zinc telluride (space group P6_422) / GGA-PBE / calculated Eg^dir: 0.279 eV; vs measured: ZnTe (cubic, F-43m): band gap 2.25 eV (300 K)